Simulation summary

HfH(NH2)Cl2 on the Hf/N-terminated (100) surface of HfN / rev-vdW-DF2 / shortest Hf–N bond length between adsorbate and surface: 2.08 Å / shortest Hf(adsorbate)–Hf(surface) bond length: 3.11 Å / shortest Cl–Hf bond length between adsorbate and surface: 2.65 Å / shortest H–Hf bond length between adsorbate and surface: 2.05 Å / shortest N–Hf bond length between adsorbate and surface: 2.31 Å / longest Hf–Cl bond in the adsorbed species: 2.53 Å